compound & case & functional & remark & enthalpy at 298 K relative to the separated reactants [kJ/mol] \\
\hline
initial complex formed between RuCl₂(CO)₂ and N₂H₄ in the gas phase before the oxidative-addition step that yields Ru(NH₂)₂Cl₂(CO)₂ & S = 0 & PBE0-D3(BJ)//ωB97X-D3(BJ) & not checked against measurements & -164.8 \\
product-side complex in the gas-phase protolytic ligand exchange TaF₅ + HBr → TaBrF₄ + HF & S = 0 & PBE0-D3(BJ)//ωB97X-D3(BJ) & not checked against measurements & -0.7 \\
an intermediate of the gas-phase ligand exchange Rh(EtCp)(CO)2 + AlH3 → RhH(CO)2 + AlH2(EtCp) & singlet, with both the old and the new bonds & PBE0-D3(BJ)//ωB97X-D3(BJ) & not checked against measurements & -63.5 \\
intermediate of the gas-phase protolysis Ti(N(CH3)2)3Cp + HCOOH → Ti(N(CH3)2)2(HCOO)Cp + HN(CH3)2 & S = 0, reacting bonds present: only the original Ti-N and the newly formed H-N & PBE0-D3(BJ)//ωB97X-D3(BJ) & not checked against measurements & -59.9 \\
product-side complex in the gas-phase protolytic ligand exchange AlH(CH₃)₂ + H₂O₂ → AlH(CH₃)(OOH) + CH₄ & S = 0 & PBE0-D3(BJ)//ωB97X-D3(BJ) & not checked against measurements & -152.5 \\
product complex of the gas-phase ligand exchange Mo(CH2CHCH2)Cp(CO)2 + SiH2Cl2 → MoHCp(CO)2 + SiHCl2CH2CHCH2 & S = 0 & PBE0-D3(BJ)//ωB97X-D3(BJ) & not checked against measurements & -46.0 \\
gas-phase adduct of Al(C₂H₅)(NH₂)₂ with NH₃ preceding protonolysis to Al(NH₂)₃ and C₂H₆ & S = 0 & r2SCAN-D4//ωB97X-D3(BJ) & not checked against measurements & -79.1 \\
the reactant complex of the gas-phase ligand exchange SnCl2 + SiH2Cl2 → SnHCl + SiHCl3 & singlet & ωB97M-V//ωB97X-D3(BJ) & not checked against measurements & -28.4 \\
gas-phase adduct of TaBr₅ with CH₃SH preceding protonolysis to Ta(CH₃S)Br₄ and HBr & S = 0 & PBE0-D3(BJ)//ωB97X-D3(BJ) & not checked against measurements & -76.1 \\
the product complex of the gas-phase ligand exchange Ti(CH3)2F2 + Al(CH3)3 → Ti(CH3)3F + Al(CH3)2F & singlet & r2SCAN-D4//ωB97X-D3(BJ) & not checked against measurements & -94.8 \\
reactant complex of the gas-phase protolysis Ti(CH3CH(CH3)O)4 + HCl → Ti(CH3CH(CH3)O)3Cl + CH3CH(CH3)OH & S = 0 & r2SCAN-D4//ωB97X-D3(BJ) & not checked against measurements & -40.9 \\
InCl₃·HN(CH₃)₂ adduct preceding gas-phase protolysis to In(N(CH₃)₂)Cl₂ and HCl & S = 0 & PBE0-D3(BJ)//ωB97X-D3(BJ) & not checked against measurements & -141.8 \\
RuOClF₃···TiCl₃F product complex formed by gas-phase ligand exchange between RuOF₄ and TiCl₄ & S = 0 & ωB97M-V//ωB97X-D3(BJ) & not checked against measurements & -74.5 \\
the reactant complex of the gas-phase protolysis WH2Cp2 + CH3C(O)OH → WH2(CH3C(O)O)Cp + CpH & singlet & PW6B95-D3(BJ)//ωB97X-D3(BJ) & not checked against measurements & -36.8 \\
gas-phase adduct of TiCl₄ with CH₃SH preceding protonolysis to Ti(CH₃S)Cl₃ and HCl & S = 0 & r2SCAN-D4//ωB97X-D3(BJ) & not checked against measurements & -31.8 \\
gas-phase adduct of Nb(CH₃O)₅ with HCl preceding protonolysis to Nb(CH₃O)₄Cl and CH₃OH & S = 0 & ωB97M-V//ωB97X-D3(BJ) & not checked against measurements & -29.2 \\